Simulation summary

Compound & Case & Method & Remark & Result \\
\hline
CHOH(a) → CH(a) + OH(a) on the molybdenum (110) surface & - & optB88-vdW//rev-vdW-DF2 & the same calculation in rev-vdW-DF2 missed its lab check & E_TS − E_IS, with the adsorbed reactant as initial state 0.16 eV \\
cleavage of SiHN(CH3)2* into N(CH3)2* and SiH* on δ-Ni2Si(100) terminated by Ni (axis convention b < a < c) & - & optB88-vdW//rev-vdW-DF2 & the same calculation in rev-vdW-DF2 missed its lab check & E_TS − E_IS, with the adsorbed reactant as initial state 1.09 eV \\
reaction Ru(CH3CH)Cp(CO)2* → RuCp(CO)2* + CH3CH* on Ru(0001) & - & RPBE//rev-vdW-DF2 & the barrier may be too low, as DFT didn't follow the whole path & E_TS − E_IS, with the adsorbed reactant as initial state 0.04 eV \\
N2H4* dissociation to 2 NH2* on the Ir(111) surface covered with 7.8 NH per nm² & 1.03 nm² cell & RPBE//rev-vdW-DF2 & the layer rearranges into a higher form than its reference, and a lower one may exist; the barrier may be too high, as the path starts above the reactants' lowest state; the reactant is unbound in this method, so this means little & E_TS − E_IS, with the adsorbed reactant as initial state 0.77 eV \\
loss of one O atom from adsorbed WO2F2 to the W(110) surface, leaving WOF2* and O* & - & optB88-vdW//rev-vdW-DF2 & the same calculation in rev-vdW-DF2 missed its lab check & E_TS − E_IS, with the adsorbed reactant as initial state 0.24 eV; transition-state energy relative to the gas-phase reactant -3.46 eV \\
formation of NH2* and CH* from CHNH2* on (021)-oriented C49-TiSi2 with silicon termination (axis convention a < c < b) & - & rev-vdW-DF2 & this method missed its lab check & E_TS − E_IS, with the adsorbed reactant as initial state 1.13 eV \\
the reaction Al(N(CH3)2)Cl2* → Al(N(CH3)2)Cl* + Cl* on Al-terminated γ-TiAl(110) & - & optB88-vdW//rev-vdW-DF2 & the same calculation in rev-vdW-DF2 missed its lab check & E_TS − E_IS, with the adsorbed reactant as initial state 0.26 eV; transition-state energy relative to the gas-phase reactant -2.20 eV \\
the reaction AlH(CH3)2Br* → AlH(CH3)2* + Br* on Al-terminated Al3Ti(110) & - & RPBE//rev-vdW-DF2 & - & E_TS − E_IS, with the adsorbed reactant as initial state 0.16 eV \\
reaction Al(N(CH3)2)Cl* → Al(N(CH3)2)* + Cl* on Al-terminated θ-CuAl2(001) & - & RPBE//rev-vdW-DF2 & the surface itself rearranges & E_TS − E_IS, with the adsorbed reactant as initial state 0.95 eV \\
MoSi2(110) surface step SiClF3(a) → SiF3(a) + Cl(a) (tetragonal phase, Mo/Si-terminated) & - & optB88-vdW//rev-vdW-DF2 & the same calculation in rev-vdW-DF2 missed its lab check & E_TS − E_IS, with the adsorbed reactant as initial state 0.37 eV; transition-state energy relative to the gas-phase reactant -0.16 eV \\
the reaction CCHCHCHCO* → CHCHCHC* + CO* on Rh(111) & - & RPBE//rev-vdW-DF2 & - & E_TS − E_IS, with the adsorbed reactant as initial state 0.53 eV \\
Cl loss from adsorbed MoCl5 to give MoCl4* and Cl* on β-Mo2N(001) with Mo/N termination & - & r2SCAN+rVV10//rev-vdW-DF2 & the same calculation in rev-vdW-DF2 missed its lab check; may include the slab's own magnetism; it probably has a faster way to split & E_TS − E_IS, with the adsorbed reactant as initial state 0.34 eV; transition-state energy relative to the gas-phase reactant -7.20 eV \\
bond-breaking step that turns adsorbed C2H5 into adsorbed C2H4 plus hydrogen adatom on Co/Si-terminated CoSi2(110) & - & RPBE//rev-vdW-DF2 & the barrier may be too low, as DFT didn't follow the whole path & E_TS − E_IS, with the adsorbed reactant as initial state 0.86 eV \\
the reaction AlH(N(CH3)2)* → Al(N(CH3)2)* + H* on Al/Sc-terminated Al3Sc(111) & - & r2SCAN+rVV10//rev-vdW-DF2 & the same calculation in rev-vdW-DF2 missed its lab check & E_TS − E_IS, with the adsorbed reactant as initial state 0.50 eV \\
the reaction Al(CH3)Cl2* → AlCl2* + CH3* on Al/Ir-terminated IrAl(110) & - & rev-vdW-DF2 & this method missed its lab check; an earlier saddle may be higher; only an estimate, as no saddle converged & E_TS − E_IS, with the adsorbed reactant as initial state 0.11 eV; transition-state energy relative to the gas-phase reactant -1.83 eV \\
CH2C(CH)CH2(a) → CH2CCH2(a) + CH(a), RhAl(110), Al/Rh termination & - & r2SCAN+rVV10//rev-vdW-DF2 & the same calculation in rev-vdW-DF2 missed its lab check; the saddle has no imaginary mode on a rigid slab & E_TS − E_IS, with the adsorbed reactant as initial state 0.86 eV \\